Simulation summary

- InGaZnO₄ (space group R3m) doped with 1.4×10²¹ cm⁻³ Ta on 11.1% of the Zn sites, layered Ga/Zn ordering, periodically repeated neutral impurities of C_s symmetry, r2SCAN lattice of the pure host crystal, spin-orbit coupling not included: HSE06 on r2SCAN geometries (remark: this method missed its lab check; another form is close in energy, and other methods may prefer it) electron optical mass parallel to c for the rigid-band host at equal carrier concentration 1.05 m_0, Drude effective mass transverse to the c axis of the dopant-free host with the same number of electrons in rigid bands 0.514 m_0